A neutral zinc-on-chromium antisite defect in MnZnCr4S8 in F-43m, no. 216 (28-site supercell) was studied in HSE (remark: doubtful: the moment doesn't fit the electron count, so bands are partly filled on this k-mesh), where its computed largest energy gap near the Fermi level equals 1.602 eV, its computed E_gap (HOMO-LUMO) equals 0.000 eV, its net spin magnetisation per cell equals 11.5 μ_B and its largest single-site spin moment (m_max) equals 4.358 μ_B. Within rev-vdW-DF2, a neutral Te vacancy (site 1 of 2) in Zn4S3Te in Cm (32-atom cell, from the pure elements) (remark: doubtful: it includes the strain energy of another functional's geometry) is found to have a formation energy E_f of 2.45 eV. The (001) surface of Sr2Pd in Pnma (14.5 Å film) was studied in r2SCAN+SOC, where its workfunction equals 2.54 eV. Within GGA-PBEsol, the (110) surface of MgSc2Zn in P4mm (4.4 Å film) is found to have a workfunction of 3.30 eV. A cobalt dopant on a hafnium site (4-fold site) in Hf3Ge2 in P4/mbm, no. 127 (1 in every 18 substituted) was studied in r2SCAN+rVV10, where its density of states within about 0.4 eV of the Fermi energy equals 0.532 states/eV per atom, its electron spin polarization in an energy window around E_F equals 0.19 %, its net spin magnetisation per cell equals 1.874 μ_B and its largest single-site spin moment (m_max) equals 1.956 μ_B. Within r²SCAN, a neutral Pt vacancy (next to 8 Pt, 2 Sb and 2 Zn) in Pt6ZnSb in P4/mmm (32-atom cell, from the pure elements) is found to have a formation energy E_f of 0.80 eV. Within HSE, the (10-10) surface of BaPd2Au in R-3m (4.0 Å film) is found to have a workfunction of 3.16 eV. Sc4CS3 in I4/mmm, no. 139 was studied in r²SCAN, where its a equals 5.093 Å, its unit-cell parameter c equals 10.25 Å, its mass density equals 3.598 g/cm^3, its average nearest-neighbor distance equals 2.429 Å and its minimum atomic pair distance r_min equals 2.224 Å.